DFT results

At the r²SCAN+rVV10 level, a free-standing (001) film of 4 cation layers cut from polar orthorhombic (Pca21) HfO2 (polar axis c, with 2 H2O taken up on each face per 26 Å² cell) (remark: not checked against measurements; it may have no barrier to the lower form; only metastable) shows a mean bond length of O bound to 4 cations (at the polarization's positive face) of 2.20 Å, a mean Bader charge of O bound to 4 cations (at the polarization's positive face) of -1.34 e, a mean bond length of OH bound to 2 cations (at the polarization's positive face) of 2.19 Å and a mean Bader charge of OH bound to 2 cations (at the polarization's positive face) of -0.70 e.
At the r²SCAN+rVV10 level, an unsupported (100) nanosheet comprising 6 cationic layers of antipolar Pbca-ZrO₂ (indices referred to a 10.1 × 5.3 × 5.1 Å cell, 2 O adsorbed as peroxide per 27 Å² surface cell on each side) (remark: not checked against measurements) shows a mean bond length of O bound to 4 cations (at the surface) of 2.19 Å, a mean Bader charge of O bound to 4 cations (at the surface) of -1.35 e, a mean bond length of peroxide O bound to 1 cation (at the surface) of 1.97 Å, a mean Bader charge of peroxide O bound to 1 cation (at the surface) of -0.59 e, a mean bond length of peroxide O bound to 2 cations (at the surface) of 2.15 Å and a mean Bader charge of peroxide O bound to 2 cations (at the surface) of -0.65 e.